DFT results

DFT-r2SCAN run on titanium platinum nitride (Ti3PtN) (I4/mcm, tetragonal) finished: avg. Im ε_inter for λ from 800 to 2500 nm = 33